Calculated properties

Sr2CuWS6 (Fm-3m) was studied in PET-OMat-S (machine-learned potential), where its formation enthalpy equals -0.82 eV per atom.
half-Heusler HfNiSi ((001) plane strained biaxially by +3%) was studied in DFT (PBEsol), where its volume equals 16.2 Å3/atom.
Ga2TeSe (R3m) was studied in r2SCAN+rVV10, where its lowest zone-center optical phonon frequency (negative if imaginary) equals 52.83 cm-1.
A two-dimensional crystal of TiSnS2Se2 was studied in DFT (PBEsol) (remark: doubtful), where its EA equals 5.50 eV.